Q: What does DFT-PBEsol give for Li2HgSiSe4 (space group I-42m)?
A: The heat of formation is -0.71 eV atom⁻¹.

Q: What does PET-MAD-S 1.6 (machine-learned potential) give for TaVMoP3 (space group Cm)?
A: The heat of formation is -0.85 eV atom⁻¹.

Task: estimate the DFT-r2SCAN result for BaCuBiTe3 (space group P21/m).
Answer: heat of formation -0.81 eV atom⁻¹

Task: estimate the DFT-HSE06 result for Ag5H3F2 (space group C2/m, monoclinic) (remark: doubtful: it includes the strain energy of another functional's geometry).
Answer: heat of formation -0.27 eV atom⁻¹

Q: What does DFT-PBEsol give for VMo2P3 (space group R32)?
A: The heat of formation is -0.81 eV atom⁻¹.

Q: What does N12 give for CuSn4 intermetallic (space group Ccce, orthorhombic)?
A: The heat of formation is -0.10 eV atom⁻¹.

Task: estimate the DFT-PBEsol result for the zinc tin sulfide ZnSnS2 (space group C2/m, monoclinic).
Answer: heat of formation -0.45 eV atom⁻¹

Task: estimate the r2SCAN+rVV10 result for the zinc lead antimonide ZnPbSb2 (space group I-42d, tetragonal).
Answer: heat of formation 0.02 eV atom⁻¹

Q: What does revTPSS give for In3AlP3As (space group Amm2, orthorhombic) (remark: doubtful: it includes the strain energy of another functional's geometry)?
A: The heat of formation is -0.24 eV atom⁻¹.

Task: estimate the DFT-HSE06 result for W2VSi2 (space group P4/mbm) (remark: doubtful: it includes the strain energy of another functional's geometry).
Answer: heat of formation -0.16 eV atom⁻¹

Q: What does HSE06+D3(BJ) give for IrTeCl (space group P3m1, trigonal)?
A: The heat of formation is -0.44 eV atom⁻¹.

Q: What does MACE-MPA-0 (machine-learned potential) give for TaMo2Pt intermetallic (space group P42/mmc, tetragonal)?
A: The heat of formation is -0.23 eV atom⁻¹.